First-principles data

| compound | space group | method | mixing energy relative to Ca3NbO4 and Sr3NbO4 in the Pm-3m structure [meV/atom] |
|---|---|---|---|
| Nb2Ca3Sr3O8 | Fmmm | r2SCAN | 30.30 |